BeMgCd2Te4 [P-42m] (+0.8% biaxial strain in the (001) plane) was studied in HSE06 hybrid DFT, where its computed smallest direct gap equals 2.329 eV.
Within DFT (PBEsol), ordered Al0.5In0.5Zr2C [P-6m2, No. 187] (on the lattice of MgZr4InC2) is found to have a density of states within about 0.2 eV of the Fermi level of 0.307 states/eV per atom.
AuSn [Fm-3m, No. 225] was studied in SCAN, where its computed band gap equals 0.00 eV. In the lab, AuSn (B8_1, P63/mmc) shows a band gap of 0 eV (a metal, no gap).
CaLaPdZn [Amm2, No. 38] was studied in r2SCAN meta-GGA, where its electron-phonon coupling constant λ equals 0.728 and its electrons' mean free path at 300 K equals 3.535 nm.
TiVC [P4/nmm] was studied in DFT (PBEsol), where its bulk modulus equals 220 GPa.
Within SevenNet-l3i5 (machine-learned potential), Ti3Pd5 [P4/mmm] is found to have a formation energy of -0.63 eV per atom.
Within DFT (PBEsol), AuIn2Sn2Sb [R-3m] is found to have a phonon-limited resistivity at 300 K of 22.2 μΩ cm.
Within r2SCAN meta-GGA, La3In2 [I4/mmm, No. 139] (remark: doubtful: it relaxed to a cell whose proportions differ from the given one's by over 8%; without LO-TO splitting) is found to have a highest zone-center phonon of 108 cm⁻¹.